Calculated properties

Formula	Space group	System	Theory	Remark	Result
beta-Ga2O3	C2/m	calcium at the gallium position, charge +1, spin 1, on the Ga site with 6 O at a mean 2.00 Å, about C1 symmetry, nucleus: Ga with 4 O at 1.81 to 1.88 Å, 3.59 Å from the atom with the most spin	r²SCAN on HSE06 geometries	the sign means little, as η is near 1	quadrupole coupling eQVzz/h of ⁶⁹Ga -30.2 MHz
wurtzite GaN	P63mc	vacancy–calcium defect pair (V_N–Ca_Ga), charge +1, spin 1/2, about Cs symmetry, nucleus: Ga with 4 N at 1.93 to 1.99 Å, 3.04 Å from the atom with the most spin, mean of 2 alike	DD-PBE0 on HSE06 geometries	-	quadrupole coupling eQVzz/h of ⁶⁹Ga 13.1 MHz; net spin on the atom (in its Voronoi cell) 0.004 electrons